Computed values

CoNi3Si8 (Pmmm), As substituting for Si (next to 2 Co, 2 Ni and 6 Si), 6.25% As / GGA-PBEsol / lattice constant a 3.809 Å / lattice constant b 5.396 Å / lattice constant c 7.612 Å / mean distance from the doped site to its 10 nearest neighbours 2.591 Å / change in volume per atom 1.854 %